Task: estimate the harmonic phonons (r2SCAN+U, with PBEsol+U's Born charges) result for Al2MnO4 spinel (space group Fd-3m) (element: Al).
Answer: root-mean-square displacement of Al along one axis at 0 K by r2SCAN+U 0.0426 Å and root-mean-square displacement of Al along one axis at 298 K by r2SCAN+U 0.06 Å

Task: estimate the PBEsol result for the (21-31) surface of hexagonal NH4Ga3F9 (space group P6_3mc) (remark: perhaps lowered by a distortion).
Answer: surface energy 0.0 J/m²

Q: What does HSE06 give for orthorhombic PdCa3P2 (space group Pnma)?
A: The theoretical least direct gap is 0.76 eV.

Q: What does r2SCAN give for orthorhombic Al7CuSc3Ge (space group Pmmm)?
A: The formation energy is -0.5 eV per atom.

Task: estimate the r2SCAN+rVV10 result for orthorhombic SnRb2Cl2F2 (space group Pnma).
Answer: change of the mean refractive index with pressure 33.96 10⁻³ per GPa, largest stress-optic coefficient 36.4 per TPa, largest acousto-optic figure of merit for longitudinal sound 43.97 10⁻¹⁵ s³/kg and largest Brillouin figure n⁷p²/ρv 331.9 10⁻⁹ m² s/kg

Task: estimate the an independent-particle absorption spectrum (r2SCAN+U, shifted to HSE06's gap) result for monoclinic ScFeCaO4 (space group P2_1/m) (gap: HSE06, wavelength: 193, thickness: 500).
Answer: theoretical height of the onset of absorption above the band gap 0.48 eV, refractive index at 193 nm 2.26 and birefringence at 193 nm 0.272

Task: estimate the HSE06 result for orthorhombic ordered CdSb0.5As0.5 (space group Pca2_1).
Answer: theoretical band gap 0.6 eV

Q: What does r2SCAN+U give for NiMo(BO3)2 (space group R-3)?
A: The magnetic moment is 0.0 μB per atom.